According to DFT-LDA, the (0 1 0) surface plane of magnesium carbodiimide (MgCN2) in Pnma, #62 (6.5 Å film) has a VBM depth below vacuum of 6.09 eV.
According to optPBE-vdW, the (0 0 1) surface plane of cerium gallate (CeGaO3) in Pnma, #62 (8.1 Å film) has an electronic density of states near the Fermi level (within about 0.2 eV) of 1.141 states/eV per atom, a spin polarisation in the vicinity of the Fermi level of 84.49 % and a largest local spin magnetic moment μ_spin of 0.616 μB.
At the r2SCAN+SOC level, Cu6 La2 P3 (10-10) in P-62m, #189 (12.4 Å film) shows an electron work function of 2.68 eV.
According to GGA-PBEsol, FrLuS2 in R-3m has a theoretical electronic band gap of 1.79 eV.
At the r2SCAN meta-GGA level, Cu2 In1 Pd3 in Cmmm, #65 shows a length of lattice vector a of 4.173 Å, a b-axis lattice constant of 12.54 Å, a cell parameter along the c axis of 6.672 Å, a density of 10.68 g/cm^3, a mean nearest-neighbour (NN) spacing of 2.621 Å and a minimum nearest-neighbour distance of 2.578 Å.
According to r2SCAN meta-GGA, Ag1 Al1 Co1 Ni1 in Pmmm, #47 has a net magnetic moment μ of 0.30 Bohr magnetons per atom.
According to PET-OMat-S+D3(BJ) (machine-learned potential), a neutral Te-site vacancy (site 3 of 4) in Cd5 Mg1 S2 Te4 in Cm, #8 (24-atom cell, from the pure elements) has a ΔEf of 2.32 eV.
At the HSE06 hybrid DFT level, Hg2 Mg1 Se3 (1 0 0) in Imm2, #44 (10.8 Å film) shows a theoretical electronic band gap of 1.75 eV.
According to r2SCAN meta-GGA, P substituting for Sb (site 6 of 8) in ordered In0.75Al0.25Sb in Cm, #8 (1 in 16) has a length of lattice vector a of 29.72 Å, a b-axis lattice constant of 4.539 Å, a cell parameter along the c axis of 7.858 Å, an average distance from the dopant site to its 4 nearest neighbors of 2.595 Å and an atomic volume change ΔΩ/Ω0 of -1.925 %.
According to DFT-LDA, ordered NbTe0.5Se0.5S in Pm, #6 has a theoretical electronic band gap of 0.00 eV.
At the rVV10 level, a sheet of ZrVSnSe6 in Cm (1 layer) shows a formation energy from the elements of -0.59 eV/atom.
According to MACE-MPA-0 (machine-learned potential), ordered Cs2BaCl2I0.5Br1.5 in Amm2, #38 has a formation energy from the elements of -2.16 eV/atom.
According to PBEsol+D3, Al substituting for Se (site 2 of 2) in selenium(IV) oxide (SeO2) in Pmc21, #26 (1 in 8) has a cell spin magnetic moment of 1 μB and a largest local spin magnetic moment μ_spin of 0.739 μB.
At the GGA-PBEsol level, Sr2Pd2Ag in P4/mbm shows a formation energy from the elements of -0.42 eV/atom.
At the BEEF-vdW level, Ge2 La3 Ni2 (1 0 0) in Immm, #71 (10.6 Å film) shows an electron work function of 3.33 eV.
At the r2SCAN meta-GGA level, Al7 Ba2 Zn1 in P-4m2, #115 shows a length of lattice vector a of 4.536 Å and a cell parameter along the c axis of 11.35 Å.
At the HSE12s level, a neutral Ti-site vacancy (site 3 of 3) in Rb1 Se8 Ti5 in C2/m, #12 (28-atom cell) shows an electronic density of states near the Fermi level (within about 0.4 eV) of 0.330 states/eV per atom.
According to GAM, Ti2Ni2Sn in P42/mnm has an electronic density of states near the Fermi level (within about 0.4 eV) of 0.697 states/eV per atom.
According to r2SCAN meta-GGA, ordered Cd0.6Zn0.4S0.6Se0.4 (1 0 0) in Imm2, #44 (4.0 Å film) has a VBM depth below vacuum of 5.88 eV.
According to HISS, Hf2PtNiSi2 in R3m has a direction-averaged hole mass mh (harmonic mean) of 0.472 m_e, a G_Hill of 90.10 GPa, a modulus of elasticity (Hill average) of 230.9 GPa, a c11 of 298.5 GPa, a c12 of 120.4 GPa and a c13 of 107.5 GPa.
According to HSE06 hybrid DFT, ZrMoN2 in P31m has a theoretical smallest direct gap of 0.688 eV and a direction-averaged hole mass mh (harmonic mean) of 0.395 m_e.
At the HSE06 hybrid DFT level, P1 Pd1 Sc1 (10-10) in P-62m, #189 (22.6 Å film) shows a theoretical electronic band gap of 0.00 eV.
At the r2SCAN+rVV10 level, W substituting for vanadium (site 2 of 2) in ordered Ta1.5Nb0.5VC3 in P3m1, #156 (1 in 8) shows a ΔE_sub of 1.15 eV.
According to HSE06 hybrid DFT, Al1 Hf1 Pt1 in P-62m, #189 has an electronic density of states near the Fermi level (within about 0.4 eV) of 0.234 states/eV per atom.